Simulation summary

According to r2SCAN-D4//ωB97X-D3(BJ), the reaction of WCl$_5$ with CH$_3$OH to form W(CH$_3$O)Cl$_4$ and HCl in the gas phase (remark: the same calculation in ωB97M-V missed its lab check on activation energies; strong spin-orbit coupling is left out) has an activation enthalpy at 298 K relative to the separated reactants on the doublet surface of -23.1 kJ/mol.